DFT results

Task: estimate the HSE06 (relaxed in HSE06) result for an O vacancy in amorphous InGaZnO4 (cooled at 3 K/ps) (168-atom sample no. 6) (remark: a learned potential made the glass; not checked against measurements).
Answer: long-range migration barrier from the lowest-energy site, charge state +2 1.49 eV